* TiW (#65): r2SCAN binding energy per atom relative to free atoms (SOC included) 6.10 eV per atom
* Ba3MgSb2O9 (#164): r2SCAN electric field gradient Vzz at Mg -0.198 ×10²¹ V/m², asymmetry parameter of the electric field gradient at Mg 0.00, Mg NQCC (absolute value) 0.955 MHz, highest ν_NQR(Mg) 0.286 MHz, electric field gradient Vzz at Sb 5.40 ×10²¹ V/m², asymmetry parameter of the electric field gradient at Sb 0.00